First-principles data

Crystal & Functional & Remark & Molar reaction enthalpy at 298 K [kJ/mol] \\
\hline
gas-phase reaction Al(CH3)BrCl → AlBrCl + CH3 & ωB97M-V//PBE0-D3(BJ) & not checked against measurements & 354.7 \\